Computed values

At the GGA-PBE level, Au ((001) in-plane biaxial strain of +1.5%) shows an electronic DOS in a window of about ±0.2 eV centered on the Fermi energy of 0.291 states/eV per atom, a ⟨v_F⟩ of 13.32 10⁵ m/s and an average in-plane stress (σ_xx + σ_yy)/2 (tensile > 0) of 0.379 GPa.

At the GGA-PBEsol level, a 2D sheet of TaWS2Se2 shows an electronic DOS in a window of about ±0.2 eV centered on the Fermi energy of 0.480 states/eV per atom.

According to GGA-PBEsol, TaPbCSn (space group Pmm2) (at 10 GPa) has an electronic DOS in a window of about ±0.2 eV centered on the Fermi energy of 0.585 states/eV per atom and a ⟨v_F⟩ of 4.342 10⁵ m/s.

At the r²SCAN level, TaTi2VSi4 (space group Pmmm) (-3.6% biaxial strain in the (001) plane) shows an electronic DOS in a window of about ±0.2 eV centered on the Fermi energy of 0.511 states/eV per atom.

According to GGA-PBE, the Mn-Fe-Ni compound MnFeNi (space group P3m1) has an electronic DOS in a window of about ±0.2 eV centered on the Fermi energy of 1.328 states/eV per atom and a ⟨v_F⟩ of 2.704 10⁵ m/s.

At the r²SCAN level, beta-NiGa shows an electronic DOS in a window of about ±0.2 eV centered on the Fermi energy of 0.407 states/eV per atom, a ⟨v_F⟩ of 7.647 10⁵ m/s, a Hill-averaged shear modulus G_H of 50.06 GPa, a Hill Young's modulus E_H of 137.2 GPa, an elastic stiffness c12 of 164.1 GPa and an elastic stiffness c44 of 96.76 GPa.

At the r²SCAN level, the Re-Cr compound Re2Cr (space group P-3m1) ((10-10) in-plane biaxial strain of -2.4%) shows an electronic DOS in a window of about ±0.2 eV centered on the Fermi energy of 1.030 states/eV per atom.

At the AM05 level, the Au-Cd compound Au3Cd (space group Pm-3m) (at a pressure of 3 GPa) shows an electronic DOS in a window of about ±0.2 eV centered on the Fermi energy of 0.305 states/eV per atom.

At the WC level, Nb shows an electronic DOS in a window of about ±0.2 eV centered on the Fermi energy of 1.486 states/eV per atom and a ⟨v_F⟩ of 5.696 10⁵ m/s.

According to AM05, CsCl-type LaZn (space group Pm-3m) has an electronic DOS in a window of about ±0.2 eV centered on the Fermi energy of 1.052 states/eV per atom and a ⟨v_F⟩ of 3.896 10⁵ m/s.

According to DFT-LDA, the Fe-Pd-Ni compound FePdNi (space group Imm2) has an electronic DOS in a window of about ±0.2 eV centered on the Fermi energy of 0.753 states/eV per atom, a ⟨v_F⟩ of 3.639 10⁵ m/s, a spin polarisation in the vicinity of the Fermi level of -56.46 % and a maximum site-projected spin moment of 2.822 μ_B.

According to GGA-PBEsol, B2 TaRu (space group Pm-3m) has an electronic DOS in a window of about ±0.2 eV centered on the Fermi energy of 1.478 states/eV per atom, a ⟨v_F⟩ of 3.387 10⁵ m/s and a relative total energy (P4/mmm phase taken as zero) of 34.33 meV per atom.